Simulation summary

Compound  Symmetry  System  Functional  Remark  Magnetization M [μB per atom]
Mn4STe3  R3m  on the lattice of Zn4STe3  PBEsol  -  2.27
Ni2Co3Pd  P-6m2  -1.5% biaxial strain parallel to (11-20), zero out-of-plane strain  HISS  doubtful: the cell isn't fully relaxed  1.33
TiFeO3  Amm2  -  HSE06  -  0.80
CaInVF6  P312  -1.5% uniaxial deformation along [0001]  r²SCAN  -  0.22
CoPt2Sn  P4/mmm  -  MVS  not the ground state  0.47
CoGa2Se4  I-42m  -  HISS  -  0.00
trirutile NiTa2O6  -  -  MGGAC  -  0.22
HfV2PtS8  C2/m  lattice fixed to that of HfSn2PtS8  MVS  -  0.17